Calculated properties

* substitutional In on an Hf site near the amorphous HfO<sub>2</sub>/amorphous InGaZn<sub>4</sub>O<sub>7</sub> interface, distance to interface 1 = 0.7 Å, in a-HfO<sub>2</sub>, O coordination number 5: r²SCAN (remark: one site in one model; a metastable level in HSE06; involves a charge at which the stack's own anions bond to each other; the same calculation in HSE06 missed its lab check) defect level (+1/0) above E<sub>V</sub> of a-InGaZn<sub>4</sub>O<sub>7</sub> 0.53 eV
* In_i near the a-Al<sub>2</sub>O<sub>3</sub>/a-InGaZn<sub>4</sub>O<sub>7</sub> interface, 1.6 Å deep in a-InGaZn<sub>4</sub>O<sub>7</sub> from interface 2, 5 O bonded in charge state +3, 4 O + 1 Zn bonded in charge state +1: HISS (remark: one site in one model; a metastable level in HSE06; the glass itself may hold the carrier; includes a wider rearrangement of the stack; the defect moves or rebonds away from this site; not converged with the cell's size; its depth differs with its charge; the same calculation in HSE06 missed its lab check) defect level (+3/+2) above E<sub>V</sub> of a-InGaZn<sub>4</sub>O<sub>7</sub> 3.33 eV